First-principles data

Q: What does r²SCAN give for CaPtSb (#62)?
A: The K_0 is 91 GPa.

Task: estimate the r2SCAN+rVV10 result for Tl₄Ge₃Te₈ (#5).
Answer: G 11 GPa and elastic modulus 29 GPa